Relaxed structures from a DFT study of these cases:
- C on O's site with added H near the interface of amorphous SiO2 on β-Ga2O3(-201)
- C on O's site near the interface of amorphous SiO2 on β-Ga2O3(-201)

They can include metastable forms and reference structures, such as a clean host or a free molecule. Learned potentials proposed many of the starting structures, and made any amorphous part.

A periodic cell (CGa60O155Si33, charge +5, net moment 1 μB), relaxed in r2SCAN:
249
Lattice="10.5862 0 0 0.3246 10.5813 0 0 0 27.0751" pbc="T T T"
Ga 4.147 6.724 0.226
Ga 8.067 0.509 0.305
Ga 10.368 2.806 0.508
Ga 1.817 4.699 0.613
O 9.828 1.051 0.827
O 8.113 9.314 0.845
O 3.559 5.093 0.891
O 5.856 7.064 0.87
O 9.033 6.466 1.033
Ga 6.429 8.741 1.081
O 2.119 0.308 1.197
O 1.46 3.022 1.21
O 10.812 8.832 1.211
O 3.098 7.919 1.299
O 7.05 1.533 1.419
O 4.172 2.309 1.431
O 6.382 4.417 1.413
O 5.212 10.018 1.432
O 9.206 3.744 1.57
O 0.904 5.899 1.645
Ga 4.633 4.017 2.12
Ga 0.206 0.01 2.202
Ga 5.382 1.118 2.221
Ga 7.545 3.173 2.199
Ga 9.097 8.357 2.187
Ga 6.668 6.036 2.298
Ga 1.544 7.474 2.323
Ga 3.58 9.528 2.281
Ga 2.546 2.021 2.382
Ga 9.778 5.379 2.471
O 7.272 7.893 2.906
O 1.787 9.224 3.237
O 9.57 9.98 3.217
O 0.864 1.414 3.32
O 5.869 2.794 3.348
O 3.588 0.671 3.429
O 8.03 5.201 3.45
O 5.191 5.557 3.422
O 10.116 7.206 3.365
O 3.124 3.551 3.493
O 4.551 8.487 3.629
O 6.359 0.083 3.675
O 8.536 2.279 3.723
O 0.194 4.357 3.748
O 2.368 6.476 3.758
Ga 8.074 0.551 4.04
Ga 10.294 2.635 4.039
Ga 6.254 8.947 4.079
Ga 1.931 4.74 4.157
Ga 4.109 6.797 4.152
Ga 5.643 3.03 5.064
Ga 1.646 9.289 5.082
Ga 3.51 0.881 5.243
Ga 10.031 7.184 5.197
Ga 7.836 5.09 5.269
O 3.251 9.807 5.839
O 9.502 5.563 5.92
O 1.092 7.698 5.854
O 8.827 8.374 5.942
O 0.466 10.47 5.885
O 7.923 0.669 6.032
O 5.173 1.454 6.011
O 10.217 2.734 5.979
O 7.229 3.441 6.046
O 3.934 6.94 6.04
O 6.103 9.034 5.952
O 2.362 2.04 6.12
O 1.755 4.838 6.074
O 6.666 6.272 6.056
O 4.64 4.046 6.304
Ga 6.175 0.085 6.88
Ga 0.778 1.394 6.87
Ga 8.579 2.36 6.898
Ga 9.513 9.894 6.879
Ga 2.148 6.577 6.993
Ga 7.342 7.768 7.024
Ga 4.314 8.719 6.965
Ga 10.566 4.502 7.096
Ga 5.115 5.835 7.138
Ga 2.799 3.61 7.189
Ga 5.512 3.124 7.804
O 9.642 1.052 7.928
O 7.746 9.582 7.941
O 5.562 7.578 8.027
O 4.907 10.287 8.016
O 9.002 3.826 8.136
O 3.335 5.374 8.083
O 2.846 8.065 8.091
O 1.1 3.281 8.186
O 0.621 6.017 8.17
O 10.469 8.886 8.289
O 1.599 0.41 8.444
O 3.892 2.577 8.429
O 8.304 6.73 8.38
O 6.096 4.723 8.465
O 6.733 1.821 8.565
Ga 1.644 9.15 8.831
Ga 3.424 0.854 8.932
Ga 7.849 5.011 8.938
Ga 10.006 7.188 8.903
Ga 10.354 0.685 9.579
Ga 5.296 7.937 9.826
Ga 7.803 9.68 9.759
C 6.659 1.616 9.883
Ga 3.097 5.657 9.901
Ga 0.874 3.552 10.049
O 6.25 0.468 10.283
O 4.759 6.261 10.366
O 7.024 8.203 10.437
O 9.317 10.376 10.434
O 2.57 4.049 10.618
O 4.185 9.132 10.631
O 1.267 9.558 10.644
O 0.472 1.883 10.716
O 6.987 2.514 10.696
O 2.009 6.956 10.692
O 3.242 1.189 10.757
O 9.844 7.371 10.785
O 7.702 5.2 10.863
O 10.418 4.693 11.166
Ga 5.854 5.317 11.472
Ga 8.065 7.189 11.675
Ga 2.721 8.462 11.69
Ga 10.255 9.26 11.728
Ga 3.507 2.82 11.785
Ga 0.667 6.277 11.82
O 5.046 3.82 11.97
Ga 4.532 10.511 12.033
Ga 1.435 0.866 12.11
Ga 8.85 4.391 12.312
O 8.643 8.816 12.534
Ga 6.281 2.36 12.618
O 6.422 6.617 12.606
O 2.848 10.054 12.721
O 10.378 0.247 12.775
O 4.701 1.534 12.799
O 3.734 7.351 12.885
O 2.045 2.455 12.957
O 0.688 7.945 12.96
O 1.762 5.356 13.148
O 8.941 6.116 13.147
O 5.712 9.482 13.068
O 9.814 3.104 13.339
O 7.487 0.958 13.366
O 7.19 3.781 13.471
Ga 9.262 1.372 13.646
Ga 7.442 9.711 13.553
Ga 0.992 3.744 13.741
Ga 5.439 7.763 13.69
Ga 3.011 6.401 14.23
Si 8.329 6.761 14.595
O 7.254 8.005 14.55
Si 0.45 8.066 14.591
O 0.828 9.557 15.012
Si 6.97 4.054 15.109
O 9.653 7.495 15.191
O 1.521 7.007 15.269
O 4.538 7.348 15.29
O 0.609 4.327 15.434
O 7.736 5.466 15.391
O 5.386 4.188 15.512
O 9.25 0.67 15.556
O 7.527 2.683 15.775
O 3.003 5.3 15.897
Si 1.333 5.545 16.145
Si 0.139 0.009 16.203
O 1.119 1.269 16.371
O 3.169 2.882 16.391
Si 4.102 4.178 16.524
Si 8.031 1.356 16.552
Si 4.674 8.056 16.776
O 6.859 0.307 16.889
O 3.718 9.374 16.877
O 6.223 8.491 17.023
Si 2.119 2.112 17.373
O 0.707 5.973 17.502
O 0.339 9.672 17.488
O 8.929 1.725 17.808
O 4.451 4.544 18.044
O 4.161 7.079 17.96
Si 6.667 9.731 17.985
O 3.079 1.15 18.203
O 8.15 4.186 18.24
Si 3.715 10.169 18.326
O 1.319 3.089 18.379
O 6.418 6.143 18.807
O 5.284 10.077 18.8
Si 4.822 5.919 18.891
O 9.05 6.5 18.913
Si 8.484 2.777 18.971
Si 10.657 6.346 18.962
Si 0.849 9.321 19.018
O 7.899 9.417 18.976
Si 7.829 5.476 19.193
O 2.434 9.612 19.159
O 0.695 7.759 19.349
O 7.086 2.23 19.566
Si 0.659 3.516 19.835
O 9.761 2.869 19.942
O 0.535 5.132 19.899
O 10.362 10.174 19.88
Si 8.828 9.744 20.292
O 4.258 5.938 20.392
O 7.763 4.916 20.691
Si 6.785 1.573 21.035
O 7.785 0.323 21.122
O 5.243 1.107 21.112
O 1.527 3.042 21.081
O 9.033 8.486 21.286
O 3.172 10.408 21.713
Si 4.336 5.611 22.013
O 7.236 2.683 22.113
Si 7.198 4.301 22.091
Si 4.062 0.848 22.188
O 5.642 4.692 22.24
O 2.972 4.83 22.425
Si 2.296 3.363 22.476
O 0.838 8.82 22.491
O 3.467 2.28 22.601
Si 9.79 8.618 22.727
Si 2.098 9.811 22.828
O 4.519 6.919 22.953
O 8.195 4.88 23.206
O 9.211 9.967 23.439
O 4.749 0.234 23.519
O 1.125 0.564 23.454
O 9.348 7.297 23.554
O 1.27 3.156 23.746
O 3.054 9.171 23.962
Si 8.264 6.211 24.117
O 6.762 6.74 24.257
Si 0.764 1.772 24.423
Si 5.208 7.125 24.434
Si 4.381 9.866 24.615
O 9.765 1.611 24.726
Si 8.918 0.194 24.826
O 5.36 8.662 25.002
O 4.298 6.391 25.546
O 7.592 0.594 25.638
O 8.727 5.769 25.593
O 1.43 1.538 25.929
O 9.931 9.676 25.852
O 3.662 0.134 25.953
O 0.284 7.191 26.271
O 1.819 9.408 26.293
Si 2.198 0.252 26.602
Si 0.398 8.758 26.61
O 0.183 4.57 26.65
Si 9.838 5.992 26.701

A periodic cell (CGa60O155Si33, charge +5, net moment 1 μB), relaxed in r2SCAN:
249
Lattice="10.5862 0 0 0.3246 10.5813 0 0 0 27.0751" pbc="T T T"
Ga 4.146 6.729 0.241
Ga 8.051 0.511 0.279
Ga 10.349 2.821 0.5
Ga 1.817 4.701 0.605
O 9.807 1.065 0.806
O 8.104 9.32 0.829
O 3.556 5.097 0.9
O 5.852 7.079 0.881
O 9.051 6.503 1.018
Ga 6.425 8.757 1.123
O 2.086 0.314 1.182
O 1.441 3.028 1.2
O 10.819 8.84 1.193
O 7.009 1.556 1.344
O 3.089 7.92 1.307
O 4.142 2.316 1.416
O 6.365 4.435 1.406
O 5.181 10.025 1.405
O 9.176 3.784 1.52
O 0.908 5.894 1.65
Ga 4.627 4.011 2.13
Ga 0.195 0.027 2.185
Ga 5.365 1.127 2.185
Ga 7.526 3.17 2.151
Ga 9.099 8.362 2.166
Ga 6.654 6.051 2.298
Ga 1.531 7.477 2.33
Ga 3.566 9.533 2.28
Ga 2.52 2.025 2.372
Ga 9.774 5.389 2.451
O 7.26 7.926 2.909
O 1.784 9.221 3.24
O 9.576 9.975 3.184
O 0.836 1.429 3.319
O 5.843 2.801 3.319
O 3.532 0.654 3.393
O 8.047 5.276 3.415
O 5.193 5.561 3.439
O 10.139 7.225 3.357
O 3.105 3.547 3.493
O 6.361 0.083 3.591
O 8.532 2.266 3.621
O 4.548 8.498 3.643
O 0.172 4.36 3.748
O 2.364 6.477 3.769
Ga 8.074 0.546 3.993
Ga 10.256 2.642 4.055
Ga 1.913 4.739 4.146
Ga 6.244 8.983 4.103
Ga 4.108 6.803 4.156
Ga 5.67 3.008 5.06
Ga 1.671 9.27 5.081
Ga 3.47 0.872 5.201
Ga 7.853 5.132 5.223
Ga 10.053 7.183 5.187
O 7.987 0.605 5.914
O 5.123 1.396 5.855
O 7.297 3.492 5.87
O 9.512 5.581 5.925
O 1.107 7.689 5.871
O 8.843 8.355 5.945
O 3.257 9.801 5.861
O 0.497 10.452 5.878
O 10.15 2.738 5.995
O 6.113 9.091 5.98
O 2.337 2.025 6.131
O 1.758 4.822 6.077
O 6.684 6.285 6.08
O 3.949 6.931 6.051
O 4.677 4.006 6.351
Ga 0.726 1.41 6.834
Ga 9.512 9.905 6.821
Ga 6.212 0.235 6.915
Ga 8.42 2.341 6.955
Ga 2.165 6.563 6.99
Ga 7.333 7.813 7.011
Ga 4.355 8.74 6.971
Ga 10.546 4.474 7.078
Ga 5.134 5.807 7.127
Ga 2.817 3.591 7.173
O 9.649 1.042 7.902
Ga 5.535 3.07 7.873
O 7.761 9.596 7.928
O 6.824 1.799 7.952
O 5.57 7.574 8.037
O 3.337 5.362 8.082
O 2.875 8.055 8.114
O 4.931 10.291 8.084
O 1.096 3.283 8.196
O 9.002 3.845 8.156
O 0.625 6 8.186
O 10.486 8.884 8.279
O 8.292 6.77 8.406
O 1.594 0.404 8.474
O 3.874 2.576 8.455
O 6.091 4.711 8.51
Ga 1.654 9.14 8.813
Ga 3.426 0.854 8.94
Ga 7.849 5.043 8.891
Ga 10.013 7.193 8.878
Ga 10.375 0.677 9.526
Ga 7.81 9.722 9.718
Ga 5.295 7.956 9.821
Ga 3.092 5.66 9.88
Ga 0.874 3.538 10.04
O 4.742 6.279 10.379
O 9.383 10.305 10.402
O 6.515 0.648 10.514
C 7.375 1.564 10.474
O 7.015 8.271 10.455
O 2.558 4.06 10.634
O 0.468 1.863 10.701
O 2.003 6.932 10.699
O 4.202 9.133 10.681
O 1.297 9.51 10.662
O 3.273 1.178 10.786
O 9.838 7.342 10.788
O 7.707 5.195 10.854
O 10.413 4.651 11.197
O 7.533 2.479 11.294
Ga 5.854 5.294 11.421
Ga 8.052 7.199 11.661
Ga 2.712 8.463 11.677
Ga 10.266 9.234 11.726
Ga 3.506 2.815 11.759
O 5.13 3.714 11.816
Ga 0.653 6.263 11.807
Ga 1.408 0.863 12.108
Ga 4.505 10.522 12.097
Ga 8.804 4.358 12.28
O 8.642 8.814 12.546
O 6.397 6.606 12.568
O 2.814 10.057 12.743
O 10.343 0.256 12.772
Ga 6.223 2.365 12.84
O 4.637 1.552 12.914
O 2.013 2.469 12.928
O 3.703 7.348 12.895
O 0.673 7.935 12.96
O 8.907 6.081 13.148
O 5.693 9.482 13.104
O 1.734 5.363 13.153
O 9.758 3.092 13.331
O 7.447 0.917 13.54
O 7.138 3.815 13.571
Ga 7.43 9.671 13.588
Ga 9.234 1.355 13.679
Ga 0.95 3.749 13.706
Ga 5.416 7.742 13.668
Ga 2.981 6.416 14.25
O 7.23 7.972 14.537
Si 8.322 6.743 14.595
Si 0.433 8.068 14.587
O 0.814 9.56 15.002
Si 6.969 4.082 15.204
O 9.631 7.508 15.177
O 1.49 7.004 15.279
O 4.526 7.334 15.286
O 0.579 4.314 15.406
O 7.749 5.486 15.457
O 9.266 0.691 15.575
O 5.381 4.217 15.584
O 7.519 2.697 15.841
O 2.971 5.295 15.902
Si 1.296 5.525 16.137
Si 0.147 0.006 16.208
O 1.136 1.255 16.373
O 3.164 2.882 16.406
Si 8.035 1.353 16.58
Si 4.073 4.19 16.563
Si 4.674 8.051 16.771
O 6.869 0.292 16.891
O 3.722 9.372 16.869
O 6.225 8.482 17.01
Si 2.122 2.101 17.388
O 0.652 5.941 17.488
O 0.343 9.657 17.482
O 8.935 1.708 17.839
O 4.16 7.083 17.96
Si 6.671 9.714 17.984
O 4.393 4.552 18.087
O 3.087 1.141 18.212
O 8.159 4.18 18.25
Si 3.719 10.157 18.326
O 1.306 3.073 18.382
O 6.404 6.12 18.803
O 5.287 10.056 18.796
Si 4.805 5.928 18.912
O 9.033 6.498 18.93
Si 8.485 2.772 18.991
Si 10.639 6.333 18.962
Si 0.851 9.306 19.015
O 7.902 9.398 18.971
Si 7.818 5.466 19.205
O 2.436 9.596 19.151
O 0.699 7.741 19.328
O 7.078 2.233 19.571
Si 0.658 3.508 19.843
O 0.532 5.124 19.896
O 10.364 10.161 19.872
O 9.76 2.864 19.963
Si 8.83 9.732 20.29
O 4.252 5.97 20.412
O 7.751 4.903 20.699
Si 6.779 1.565 21.038
O 7.785 0.318 21.107
O 5.238 1.097 21.102
O 1.541 3.038 21.075
O 9.038 8.474 21.277
O 3.171 10.407 21.703
Si 4.33 5.618 22.03
O 7.225 2.674 22.119
Si 7.186 4.293 22.103
Si 4.06 0.844 22.186
O 5.631 4.688 22.242
O 2.966 4.832 22.427
Si 2.3 3.361 22.478
O 0.842 8.813 22.479
O 3.473 2.28 22.599
Si 9.795 8.607 22.721
Si 2.098 9.809 22.822
O 4.515 6.921 22.97
O 8.183 4.873 23.214
O 1.123 0.564 23.438
O 9.212 9.956 23.421
O 4.751 0.23 23.511
O 9.353 7.283 23.541
O 1.264 3.154 23.735
O 3.058 9.173 23.953
Si 8.262 6.21 24.118
O 6.764 6.751 24.251
Si 0.754 1.77 24.41
Si 5.21 7.131 24.45
Si 4.38 9.873 24.616
O 9.754 1.609 24.694
Si 8.915 0.188 24.807
O 5.356 8.669 25.009
O 7.585 0.582 25.607
O 8.726 5.774 25.593
O 4.307 6.393 25.56
O 9.938 9.679 25.834
O 3.652 0.156 25.939
O 1.415 1.541 25.914
O 0.296 7.197 26.248
O 1.827 9.409 26.272
Si 2.187 0.259 26.592
O 0.192 4.586 26.635
Si 0.405 8.763 26.598
Si 9.848 6.007 26.691

A periodic cell (CGa60O155Si33, charge +6), relaxed in r2SCAN:
249
Lattice="10.5862 0 0 0.3246 10.5813 0 0 0 27.0751" pbc="T T T"
Ga 4.145 6.718 0.224
Ga 8.078 0.51 0.31
Ga 10.384 2.795 0.503
Ga 1.82 4.696 0.617
O 9.834 1.046 0.844
O 3.561 5.093 0.91
O 5.852 7.066 0.879
O 8.108 9.315 0.858
O 9.033 6.453 1.045
Ga 6.418 8.749 1.009
O 2.122 0.309 1.21
O 1.465 3.026 1.235
O 10.807 8.825 1.225
O 3.099 7.914 1.307
O 4.181 2.309 1.444
O 6.394 4.423 1.423
O 5.218 10.018 1.442
O 7.071 1.525 1.45
O 9.23 3.724 1.597
O 0.913 5.887 1.666
Ga 4.644 4.019 2.121
Ga 0.209 0.005 2.211
Ga 5.391 1.117 2.226
Ga 7.557 3.18 2.209
Ga 9.089 8.349 2.195
Ga 6.678 6.045 2.307
Ga 1.543 7.473 2.324
Ga 3.58 9.524 2.277
Ga 2.553 2.018 2.391
Ga 9.788 5.37 2.477
O 7.287 7.872 2.929
O 1.787 9.22 3.245
O 9.568 9.976 3.23
O 0.868 1.407 3.339
O 3.592 0.671 3.441
O 5.878 2.797 3.357
O 5.201 5.556 3.438
O 10.116 7.201 3.377
O 3.137 3.542 3.521
O 8.034 5.182 3.466
O 4.543 8.492 3.642
O 6.35 0.088 3.702
O 8.532 2.289 3.76
O 0.196 4.363 3.779
O 2.366 6.479 3.777
Ga 8.072 0.556 4.026
Ga 10.297 2.637 4.033
Ga 4.11 6.797 4.15
Ga 6.255 8.941 4.059
Ga 1.938 4.738 4.158
Ga 5.629 3.039 5.064
Ga 1.649 9.281 5.083
Ga 3.509 0.882 5.249
Ga 10.033 7.175 5.202
Ga 7.838 5.079 5.28
O 9.497 5.561 5.947
O 1.088 7.697 5.874
O 6.105 9.024 5.949
O 3.245 9.811 5.856
O 0.469 10.46 5.895
O 7.924 0.67 6.045
O 5.172 1.466 6.032
O 10.224 2.734 5.994
O 3.938 6.94 6.048
O 8.834 8.363 5.966
O 2.37 2.035 6.149
O 7.212 3.434 6.089
O 1.759 4.835 6.09
O 6.673 6.257 6.082
O 4.639 4.054 6.313
Ga 6.179 0.076 6.858
Ga 0.778 1.384 6.864
Ga 8.586 2.356 6.902
Ga 9.512 9.892 6.879
Ga 2.153 6.574 6.994
Ga 7.342 7.764 7.028
Ga 4.319 8.715 6.959
Ga 10.576 4.498 7.099
Ga 5.115 5.834 7.148
Ga 2.806 3.611 7.204
Ga 5.534 3.119 7.787
O 9.651 1.049 7.934
O 7.742 9.584 7.945
O 5.566 7.579 8.034
O 4.914 10.285 8.02
O 3.338 5.377 8.095
O 2.855 8.061 8.105
O 1.108 3.293 8.208
O 9.012 3.822 8.154
O 0.625 6.015 8.191
O 10.471 8.891 8.303
O 1.606 0.409 8.447
O 3.914 2.584 8.441
O 8.3 6.731 8.404
O 6.093 4.719 8.487
O 6.764 1.845 8.591
Ga 1.651 9.15 8.825
Ga 3.433 0.861 8.92
Ga 7.85 5.007 8.93
Ga 10.007 7.191 8.901
Ga 10.363 0.668 9.578
Ga 5.292 7.946 9.825
Ga 7.793 9.693 9.758
C 6.691 1.627 9.899
Ga 3.096 5.67 9.905
Ga 0.874 3.552 10.057
O 6.247 0.486 10.29
O 4.757 6.271 10.375
O 7.019 8.216 10.444
O 9.31 10.379 10.435
O 2.561 4.066 10.627
O 4.175 9.133 10.632
O 1.256 9.577 10.637
O 3.236 1.194 10.75
O 0.463 1.885 10.709
O 7.05 2.5 10.729
O 2.001 6.966 10.692
O 9.841 7.369 10.787
O 7.712 5.184 10.869
O 10.412 4.692 11.172
Ga 5.859 5.316 11.462
Ga 8.065 7.202 11.671
Ga 2.716 8.462 11.697
Ga 10.252 9.274 11.73
Ga 3.508 2.822 11.769
Ga 0.658 6.288 11.821
O 5.058 3.808 11.935
Ga 4.525 10.514 12.027
Ga 1.43 0.872 12.1
Ga 8.843 4.409 12.32
O 8.645 8.823 12.535
Ga 6.283 2.353 12.61
O 6.427 6.616 12.597
O 2.84 10.06 12.715
O 10.372 0.266 12.771
O 4.7 1.536 12.79
O 2.04 2.465 12.938
O 3.731 7.349 12.882
O 0.69 7.959 12.953
O 1.748 5.373 13.138
O 8.949 6.125 13.138
O 5.707 9.482 13.056
O 9.805 3.105 13.304
O 7.488 0.955 13.362
O 7.206 3.781 13.442
Ga 7.433 9.714 13.543
Ga 9.259 1.377 13.663
Ga 0.991 3.755 13.722
Ga 5.438 7.763 13.686
Ga 3.008 6.421 14.245
O 7.252 8.014 14.535
Si 8.329 6.771 14.589
Si 0.451 8.078 14.59
O 0.827 9.57 15
Si 6.971 4.056 15.092
O 9.649 7.51 15.179
O 1.512 7.011 15.266
O 4.538 7.346 15.282
O 0.596 4.328 15.405
O 7.733 5.469 15.366
O 9.255 0.687 15.538
O 5.384 4.19 15.475
O 7.528 2.682 15.744
O 2.996 5.297 15.873
Si 1.323 5.537 16.136
Si 0.146 0.021 16.199
O 1.123 1.282 16.354
O 3.17 2.888 16.372
Si 8.028 1.362 16.547
Si 4.106 4.179 16.507
Si 4.678 8.055 16.777
O 6.866 0.302 16.869
O 3.718 9.37 16.867
O 6.228 8.49 17.009
Si 2.127 2.117 17.366
O 0.691 5.955 17.489
O 0.34 9.681 17.479
O 8.93 1.736 17.794
O 4.463 4.549 18.021
O 4.163 7.074 17.952
Si 6.673 9.728 17.978
O 3.092 1.151 18.181
O 8.139 4.184 18.236
Si 3.718 10.169 18.317
O 1.328 3.091 18.372
O 6.419 6.146 18.809
O 5.288 10.073 18.786
Si 4.824 5.917 18.891
O 9.051 6.493 18.913
Si 8.483 2.777 18.971
Si 10.658 6.341 18.96
Si 0.85 9.323 19.012
O 7.904 9.416 18.966
O 2.434 9.621 19.148
Si 7.828 5.473 19.196
O 0.704 7.756 19.322
O 7.09 2.215 19.563
Si 0.667 3.514 19.834
O 9.768 2.869 19.93
O 0.548 5.131 19.894
O 10.361 10.169 19.874
Si 8.829 9.737 20.291
O 4.254 5.929 20.388
O 7.765 4.904 20.69
Si 6.783 1.563 21.036
O 7.783 0.312 21.122
O 5.24 1.096 21.115
O 1.532 3.034 21.079
O 9.036 8.48 21.285
O 3.166 10.4 21.724
Si 4.333 5.605 22.013
O 7.235 2.676 22.111
Si 7.196 4.294 22.092
Si 4.061 0.837 22.196
O 5.641 4.688 22.236
O 2.972 4.822 22.426
Si 2.298 3.354 22.478
O 0.833 8.816 22.497
O 3.466 2.268 22.611
Si 9.786 8.612 22.731
Si 2.096 9.8 22.84
O 4.518 6.912 22.958
O 8.186 4.876 23.21
O 9.204 9.959 23.447
O 4.748 0.214 23.524
O 1.131 0.547 23.488
O 9.345 7.292 23.559
O 1.266 3.147 23.747
O 3.053 9.153 23.972
Si 8.259 6.207 24.119
O 6.76 6.745 24.27
Si 0.758 1.77 24.431
Si 5.203 7.117 24.441
Si 4.374 9.858 24.624
O 9.758 1.605 24.734
Si 8.91 0.189 24.83
O 5.344 8.65 25.039
O 4.296 6.371 25.55
O 7.586 0.59 25.65
O 8.724 5.762 25.598
O 9.919 9.673 25.867
O 3.65 0.14 25.955
O 1.41 1.55 25.954
O 0.283 7.185 26.287
O 1.811 9.412 26.308
Si 2.188 0.257 26.608
Si 0.391 8.755 26.619
O 0.185 4.565 26.662
Si 9.834 5.986 26.704
